Computed values

An oxygen interstitial (Oᵢ) in germanium-I (chemical potentials referenced to the elemental phases) was studied in r2SCAN with HSE06 band edges (remark: an unsure finite-size correction; a lower state may be missing; not checked against measurements), where its formation energy ΔEf with the Fermi level at the center of the bandgap equals -1.28 eV and its q minimizing the formation energy E_f(q) at EF = Eg/2 above the VBM equals 0.00 e.

Within HSE, a nitrogen self-interstitial (Nᵢ) in wurtzite gallium nitride (lowest formation energy configuration for each q) (remark: not checked against measurements) is found to have a (+/0) thermodynamic transition level above the valence band edge of 1.98 eV, a pressure coefficient of ε(+1/0) − EV of -6 meV/GPa and a pressure derivative of the (+1/0) level depth below the conduction-band minimum of 44 meV/GPa.

the CH₂ + O → CH + OH reaction with all species adsorbed on Co(0001) was studied in rev-vdW-DF2 (remark: not checked against measurements), where its reaction energy with each species adsorbed separately equals -0.07 eV.

AlN (wurtzite), La content 16.7% of cation sites (film orientation (0001), 0% biaxial strain, Al₄₀La₈N₄₈ simulation cell, one quasi-random structure) was studied in GGA-PBEsol (remark: not checked against measurements), where its unit-cell dimension a equals 3.251 Å and its c-axis lattice constant equals 5.186 Å.

an O dangling bond (backed by two Hf) with F in place of the O near the interface of amorphous HfO2 on monolayer WSe2 (at a depth of 1.5 Å in amorphous HfO₂ from interface 1) was studied in HISS (remark: one site in one model; shallow levels aren't counted), where its charge state of lowest formation energy for EF from Ev to Ec of monolayer WSe₂ equals 0.00 e.

An O atom (bonded to 2 In and 2 Zn; 4.00 Å from the defect) at interstitial H (charge -1; as H on metal; nearest metals Zn at 1.6 Å, In at 2.1 Å, In at 2.3 Å, Zn at 2.6 Å and Zn at 3.1 Å) in amorphous In-Zn mixed oxide with a molar In-to-Zn ratio of 1:1 was studied in r²SCAN (remark: not checked against measurements; a learned potential made the glass; usually not the lowest form at this charge; includes a lasting rearrangement of the glass; without the cell's charged background, about 0.2 eV higher per unit of positive charge; with the core hole its sign may differ), where its initial-state ΔBE(O 1s) vs. the O mean in the defect-free film equals 0.14 eV and its initial-state ΔBE(O 1s) vs. the same atom without the defect equals -0.02 eV.

Within B2GP-PLYP-D3(BJ)//ωB97X-D3(BJ), dissociative electron capture by gaseous CoCl₂Br to give CoCl₂⁻ and atomic bromine (remark: not checked against measurements; spin-contaminated) is found to have a 0 K thermochemical limit for the reaction of -1.54 eV.

Within PBEsol on rescaled r2SCAN geometries, an unsupported 2.99-nm-thick nanosheet with (111) faces, made of aluminum (space group Fm3̄m) (13-layer slab) (remark: this method missed its lab check on elements' work functions) is found to have an electron work function of 4.09 eV.

An O atom (neighbours Zn at 2.07 Å (which has 4 O), In at 2.10 Å (5 O), In at 2.11 Å (5 O), In at 2.40 Å (6 O); 3.09 Å from the defect) at an O vacancy (charge +1; the missing O was bonded to 3 In and 1 Zn; nearest metals In at 2.1 Å, Zn at 2.2 Å, In at 2.2 Å, In at 2.6 Å and Ga at 3.3 Å) in amorphous In-Ga-Zn oxide (In:Ga:Zn = 2:1:1) was studied in HSE06 on r2SCAN geometries (remark: a learned potential made the glass; it may ionize in a larger cell; this form is never the stable one in HSE06), where its integrated s spin density within the atom's PAW sphere equals 0.007 electrons and its α minus β p-electron population in the atom's PAW sphere equals 0.037 electrons.

polar orthorhombic (Pca21) ZrO2 with Nb on 12.5% of the cation sites and N on 6.25% of the anion sites (stress-free, one quasi-random Zr28Nb4O60N4 cell, uniform polarization reversal through the tetragonal structure) was studied in HSE06 on r2SCAN+rVV10 geometries (remark: not checked against measurements; the tetragonal structure is distorted), where its switching barrier Eb equals 37.1 meV per formula unit.

Within ωB97M-V/SMD//B3LYP-D4, the aqueous cleavage of the Si-Si bond of Si(SiH3)(NH2)(OH)-SiH3 (a cluster model of silicon with nitrogen) by OH⁻ (associative pathway, 3 additional explicit waters, etchant concentration 1 mol/L) (remark: this method missed its lab check) is found to have a ΔE‡_elec(gas) contribution to ΔG‡ (25 °C) of 26.5 kJ mol⁻¹, a solvation contribution to the Gibbs free energy of activation (implicit solvent, 25 °C) of 15.6 kJ mol⁻¹, a ΔZPE term of the free-energy barrier ΔG‡ at 25 °C of -1.4 kJ mol⁻¹, a thermal enthalpy part of the Gibbs energy barrier at 25 °C of -4.2 kJ mol⁻¹ and a −TΔS contribution to ΔG‡ at 25 °C of 10.8 kJ mol⁻¹.

Within GGA-PBEsol, SrPt3Al2 (space group P6/mmm) (remark: not checked against measurements; the lattice has imaginary phonons at 295 K in one or more functionals) is found to have a ballistic-limit conductance per cross-sectional area, current crossing the (0001) plane of 0.751 ×10¹⁵ S/m², a ballistic-limit conductance per cross-sectional area, current crossing the (101̄0) plane of 0.268 ×10¹⁵ S/m², a ballistic-limit conductance per cross-sectional area, current crossing the (112̄0) plane of 0.282 ×10¹⁵ S/m², a ballistic-limit conductance per cross-sectional area, current crossing the (101̄1) plane of 0.635 ×10¹⁵ S/m² and an orientation-averaged ballistic conductance per unit area of 0.482 ×10¹⁵ S/m².

Within HSE, an N atom (bonded to 3 Si at 1.69 to 1.85 Å; 3.3 Å from the defect's centre; 2.0 Å into the amorphous Si3N4 from the interface) at interstitial H (charge -1; 1.1 Å into the amorphous Si3N4 from the interface) in a stack of Si₃N₄ film on the Si(001) substrate (remark: one small model of the interface) is found to have a net charge on N from ground-state IAO population analysis of -1.12 e.

The reaction Si-Si + H2O → Si-OH + H-Si of one molecule with one Si-Si bond in hydrogenated amorphous silicon, with 10% H (modelled as H12Si108) (at the bond with the lowest transition state found) was studied in rev-vdW-DF2 on r2SCAN+rVV10 geometries (remark: barely checked against measurements; a learned potential made the glass; probably about 0.2 eV too low, to judge by coupled cluster on molecules), where its barrier height from the molecule's lowest-energy configuration adjacent to the bond equals 1.19 eV.

antipolar orthorhombic (Pbca) ZrO2 with Sc on 18.8% of the cation sites and compensating vacancies on 4.69% of the O sites (stress-free, one quasi-random Zr26Sc6O61 cell) was studied in GGA-PBEsol (remark: not checked against measurements), where its minimum pseudocubic lattice parameter equals 5.051 Å, its intermediate-length cell edge in the pseudocubic setting equals 5.084 Å and its largest of the three pseudocubic cell lengths equals 5.162 Å.

Within r2SCAN ΔSCF, an O atom (bonded to 3 Zr at 2.02 to 2.16 Å; 3.9 Å into the amorphous ZrO2 from the electrode's outer plane) in a stack of TiN(001)/a-ZrO₂/TiN(001) stack with 5.2 extra O atoms per nm² (remark: atoms' shifts narrowly missed their lab check; one small model of the interface; the shift's zero is unsure by a few tenths of an eV) is found to have an oxygen 1s binding energy minus its average over the amorphous ZrO₂ region 3 to 5.5 Å away from the metal of -0.08 eV.

Within GGA-PBEsol, the perovskite compound CaHfO₃ (P21/m phase, (001) film, biaxial strain of -3%, a ≤ b in pseudocubic notation) (remark: not checked against measurements) is found to have a length of lattice vector a of 3.855 Å, a b-axis lattice constant of 3.855 Å, a c lattice parameter of 4.060 Å, a V/f.u. of 60.30 Å3, an average M–X–M angle between connected octahedra of 144.1 degrees and a greatest deviation of any interaxial angle from 90° of 1.9 degrees.

free-standing 1T-PtSe₂ monolayer with H at the Se site was studied in r2SCAN+rVV10 (remark: depends on the cell's size; not checked against measurements), where its E^f[D^0] with H₂ gas and solid Se as reservoirs equals 1.94 eV.

Within r2SCAN with semicore states, an O atom (bonded to 2 Ga and 1 Zn at 1.80 to 2.06 Å) in InGaZnO₄ in a low-density amorphous state at 4.75 g/cm³ (sample 3, generated by quenching, no defect introduced) (remark: such values missed their lab check; a learned potential made the glass; the sign means little, as η is near 1) is found to have an oxygen-17 quadrupolar coupling C_Q of -4.12 MHz.

Within r2SCAN+rVV10, 1,2-ethanedithiol adsorbed on clean (111) surface of copper (lateral cell area: 0.88 nm²) is found to have a shortest sulfur–copper distance, from the molecule to the surface of 2.34 Å and a sum of the Bader net atomic charges over the adsorbed molecule of 0.10 e.

Within r2SCAN+rVV10, wurtzite GaN with Sr on 4.17% of the cation sites and Sn on 4.17% of the cation sites (stress-free, one quasi-random Ga44Sr2Sn2N48 cell) is found to have a mass density of 6.109 g/cm3, an effective polar phonon frequency perpendicular to c of 535 cm-1 and an effective frequency of polar phonons polarised along c of 505 cm-1.

RuCp2 adsorbed on Al-terminated RuAl(100) precovered with 22.3 Ru per nm² (1.61 nm² cell) was studied in rev-vdW-DF2 (remark: this method missed its lab check on clean surfaces; it may split as it lands; the search may have missed a lower arrangement of the layer), where its adsorbate binding energy (negative = attractive) equals -5.87 eV.

Within transition-state theory on optB88-vdW//r2SCAN+rVV10, the reaction O-H* + HfCl4 → O-HfCl3* + HCl at a full inhibitor layer of hexanethiol (bound by HexSH + OH* → C6H13S* + H2O; 4.2 per nm²) on amorphous HfO₂ with 6.7 OH/nm² (1.19 nm² supercell, gas pressure 10 Pa) (remark: not checked against measurements; from a constrained structure, not a true saddle; one patch of a glass that a learned potential made; the true top may be higher; with estimated vibrations) is found to have a common logarithm of the forward reaction rate coefficient (per second, from the adsorbed state) at 250 °C of 2.6.

the electron-induced heterolytic cleavage WOF → WF⁺ + O⁻ in the gas phase was studied in B2GP-PLYP-D3(BJ)//ωB97X-D3(BJ) (remark: not checked against measurements), where its 0 K thermochemical limit for the reaction equals 14.51 eV.